wurtz-stannite CdCu<sub>2</sub>S<sub>4</sub>Si, S 2p3/2; DFT-HSE06; binding energy from the valence band top 161.36 eV
monoclinic nickel tungstate [P2/c, No. 13], O 1s; DFT-HSE06; binding energy from the valence band top 527.01 eV
orthorhombic CuO<sub>2</sub>Sr, Sr 3d, reference: strontium, in space group 225; DFT-r2SCAN; binding energy from the valence band top 132.09 eV; binding energy shift -2.11 eV; initial state part of the shift -3.49 eV; screening part of the shift 1.39 eV
triclinic ordered GeSe<sub>0.75</sub>S<sub>0.25</sub> [P-1, No. 2], Se 3d, reference: 2H-NbSe2, in space group 194; DFT-r2SCAN; binding energy from the valence band top 53.77 eV; binding energy shift 0.67 eV; initial state part of the shift 0.42 eV; screening part of the shift 0.24 eV
orthorhombic cesium guanidinate [Pnma, No. 62], Cs 3d5/2; DFT-HSE06; binding energy from the valence band top 719.58 eV
hexagonal strontium nickelate [P6<sub>3</sub>mc, No. 186], Ni 2p3/2; DFT-HSE06; binding energy from the valence band top 852.93 eV
monoclinic BiS<sub>6</sub>Sc<sub>3</sub> [P2<sub>1</sub>/m, No. 11], S 2p, reference: 2H-TaS2, in space group 194; DFT-r2SCAN; binding energy from the valence band top 160.24 eV; binding energy shift -0.57 eV; initial state part of the shift -0.94 eV; screening part of the shift 0.37 eV
hexagonal perovskite Ba<sub>5</sub>Nb<sub>4</sub>O<sub>15</sub>, O 1s; DFT-HSE06; binding energy from the valence band top 526.20 eV
CaTa4O11 [P6322], Ca 2p3/2 core level; DFT-HSE06; binding energy from the valence band top 343.15 eV
cubic ordered In<sub>0.75</sub>Ga<sub>0.25</sub>P [P-43m, No. 215], Ga 2p, reference: gallium, in space group 64; DFT-r2SCAN; binding energy from the valence band top 1116.53 eV; binding energy shift 0.13 eV; initial state part of the shift -0.55 eV; screening part of the shift 0.68 eV
monoclinic BiSbTe<sub>3</sub> [P2/m, No. 10], Sb 3d, reference: antimony, in space group 166; DFT-r2SCAN; binding energy from the valence band top 528.61 eV; binding energy shift 0.41 eV; initial state part of the shift 0.14 eV; screening part of the shift 0.26 eV
CuInCr4S8 [F-43m], S 2p core level, reference: 2H-TaS2, in space group 194; DFT-r2SCAN; binding energy from the valence band top 161.17 eV; binding energy shift 0.36 eV; initial state part of the shift 0.03 eV; screening part of the shift 0.33 eV
monoclinic silver antimony sulfide [C2/c, No. 15], S 2p, reference: 2H-TaS2, in space group 194; DFT-r2SCAN; binding energy from the valence band top 161.07 eV; binding energy shift 0.26 eV; initial state part of the shift 0.05 eV; screening part of the shift 0.21 eV
BaCu3O4 [Cmmm], O 1s core level, reference: IrO2, in space group 136; DFT-r2SCAN; binding energy from the valence band top 529.19 eV; binding energy shift -0.81 eV; initial state part of the shift -1.61 eV; screening part of the shift 0.79 eV
orthorhombic AgCs<sub>2</sub>NbSe<sub>4</sub> [Fddd, No. 70], Nb 3d, reference: niobium, in space group 229; DFT-r2SCAN; binding energy from the valence band top 204.17 eV; binding energy shift 1.87 eV; initial state part of the shift 0.90 eV; screening part of the shift 0.97 eV
zincblende indium arsenide, In 3d5/2; DFT-HSE06; binding energy from the valence band top 441.29 eV
orthorhombic O<sub>7</sub>SbY<sub>3</sub> [Cmcm, No. 63], Y 3d5/2; DFT-HSE06; binding energy from the valence band top 153.54 eV
CuAlTe2 [I-42d], Cu 2p core level, reference: copper, in space group 225; DFT-r2SCAN; binding energy from the valence band top 932.64 eV; binding energy shift -0.06 eV; initial state part of the shift -1.14 eV; screening part of the shift 1.08 eV
antifluorite Mg2Ge [Fm-3m], Ge 3d5/2 core level; DFT-HSE06; binding energy from the valence band top 28.12 eV
SiNF [Pmn21], Si 2p core level, reference: silicon, in space group 227; DFT-r2SCAN; binding energy from the valence band top 100.58 eV; binding energy shift 1.79 eV; initial state part of the shift -0.37 eV; screening part of the shift 2.16 eV
monoclinic O<sub>8</sub>Sr<sub>2</sub>Ti<sub>3</sub> [C2/m, No. 12], O 1s; DFT-HSE06; binding energy from the valence band top 526.18 eV
monoclinic aluminum niobate [C2/m, No. 12], Al 2p, reference: aluminium, in space group 225; DFT-r2SCAN; binding energy from the valence band top 71.60 eV; binding energy shift -1.10 eV; initial state part of the shift -3.28 eV; screening part of the shift 2.18 eV
Ga7AlP8 [F-43m], P 2p3/2 core level; DFT-HSE06; binding energy from the valence band top 127.90 eV
monoclinic IKMoO<sub>6</sub> [P2<sub>1</sub>/c, No. 14], O 1s, reference: IrO2, in space group 136; DFT-r2SCAN; binding energy from the valence band top 528.18 eV; binding energy shift -1.82 eV; initial state part of the shift -3.17 eV; screening part of the shift 1.35 eV